BiSbSeTe2, neutral Sb-on-Bi antisite defect in a sheet, 35-atom cell; DFT (PBE); height between the outermost atoms 7.195 Å; mean outward shift of the defect site's first shell of neighbours -0.048 Å; largest shift of a host atom 0.098 Å